| Compound | Symmetry | Method | Bulk modulus [GPa] |
|---|---|---|---|
| triclinic GeO8SiSnZr | P-1 | rigid-ion Morse (force field) | 255 |